r2SCAN meta-GGA run on titanium niobium carbide (TiNb₅C₅) (C2/m), (010) surface plane, TiNb₅C₅-terminated, with TiNb₅C₅ beneath finished: work function = 3.7 eV